We ran RPBE//r2SCAN+rVV10 on the etch step (*Si)SiI3 + I(g) → *Si• + SiI4(g) (I• breaking the last Si-Si back bond; once the site has reacted with 2 HI) on Si(111):H with one H per top Si (1.15 nm² supercell) (remark: not checked against measurements; without the halogen atom's spin-orbit coupling) and found that its adsorption energy before reaction (negative if bound) is -0.18 eV.